Simulation summary

Formula  Symmetry  Functional  Remark  Result
NH4FePO4·H2O  Pc, #7  r²SCAN+U+rVV10  -  ⟨μ_spin(Fe)⟩ including induced moments 4 μ_B
ScWCr  Imma, #74  DFT (r2SCAN)  -  ⟨μ_spin(Cr)⟩ including induced moments 2.22 μ_B
La4CoO8  Cmmm, #65  r²SCAN+U  -  ⟨μ_spin(Co)⟩ including induced moments 1 μ_B
MnTeO4  P21/c, #14  r²SCAN+U  -  ⟨μ_spin(Mn)⟩ including induced moments 5 μ_B
GaCrTe3  P21/m, #11  r²SCAN+rVV10  -  ⟨μ_spin(Cr)⟩ including induced moments 3 μ_B
NaNiP3O9  R3, #146  r²SCAN+U  -  ⟨μ_spin(Ni)⟩ including induced moments 2 μ_B
V4SiSb2  I4/mcm  DFT (r2SCAN)  With all its spins parallel, the crystal lies 89 meV per spin above this order in r2SCAN, which is far less than in the model. So its spins don't follow the model, and none of these values can be relied on  ⟨μ_spin(V)⟩ including induced moments 1.59 μ_B
K3LiRhO4  C2/c, #15  DFT (r2SCAN)  -  ⟨μ_spin(Rh)⟩ including induced moments 3 μ_B
Pd2VO6  P42/mnm  DFT (r2SCAN)  -  ⟨μ_spin(V)⟩ including induced moments 1 μ_B
Tl3CdMn2F9  P-3m1  r²SCAN+U  -  ⟨μ_spin(Mn)⟩ including induced moments 5 μ_B
AgTeO4  P21/c  DFT (r2SCAN)  -  ⟨μ_spin(Ag)⟩ including induced moments 0.69 μ_B
CrNbO4  C2/m  r²SCAN+U  -  ⟨μ_spin(Cr)⟩ including induced moments 3 μ_B
Ba2PdCrO6  P-3m1  DFT (r2SCAN)  -  ⟨μ_spin(Cr)⟩ including induced moments 2 μ_B
MnPtS4  C2/m, #12  DFT (r2SCAN)  -  ⟨μ_spin(Mn)⟩ including induced moments 2.98 μ_B
VCl3  P-1  r²SCAN+U+rVV10  -  ⟨μ_spin(V)⟩ including induced moments 2 μ_B
GdCdTiSbO7  Imma  DFT (r2SCAN)  -  ⟨μ_spin(Gd)⟩ including induced moments 7 μ_B